r2SCANh gives Lu₃TaO₇ (space group P2₁/c, #14) a theoretical energy band gap of 5.02 eV.
r2SCAN+rVV10 predicts that Cs₅Lu₃Cr₂S₁₀ (space group R3̄m, #166) has a theoretical energy band gap of 1.77 eV.
DFT (r2SCAN) gives SrHgO2 (space group P63/mcm) a theoretical energy band gap of 2.66 eV.
hybrid DFT (HSE06) gives Cs₂LiVS₄ (space group Fddd, #70) a theoretical energy band gap of 2.62 eV.
DD-r2SCANH with spin-orbit coupling gives SrCuScSe₃ (space group P2₁/m, #11) a theoretical energy band gap of 1.41 eV.
hybrid DFT (HSE06) predicts that CmBO₃ (space group P2₁, #4) has a theoretical energy band gap of 5.79 eV.
r2SCAN+U+rVV10 gives WTe₂Cl₆ (space group P1̄, #2) a theoretical energy band gap of 0.78 eV.
DFT (r2SCAN) gives Na₂Cr₃As₃ (space group Pm, #6) a theoretical energy band gap of 0.00 eV. As measured, Na2Cr3As3 (phase not stated) has a band gap of 0 eV (a metal, no gap).
hybrid DFT (HSE06) predicts that Rb2MgCdF6 (space group P4/mmm) has a theoretical energy band gap of 5.83 eV.
r2SCANh gives Ti₇F₂₇ (space group C2, #5) a theoretical energy band gap of 1.87 eV.
DFT (r2SCAN) gives La₂PtSn₆ (space group Cmmm, #65) a theoretical energy band gap of 0.00 eV.
DFT (PBE) gives CeScSbH (space group I4/mmm) a theoretical energy band gap of 0.00 eV.